DFT results

Crystal; Symmetry; System; Functional; Remark; Result
InAl3As4; P-43m; interstitial N, an ordered alloy; HSE06; "a lower state may be missing; this method missed its lab check on levels"; full width at half maximum of the emission band at 300 K for electron capture at charge 0 0.41 eV
ζ-niobium pentoxide; -; substitutional Co impurity at the Nb site; HSE06; this method missed its lab check on levels; emission bandwidth at 300 K for hole capture by a center of charge -3 0.65 eV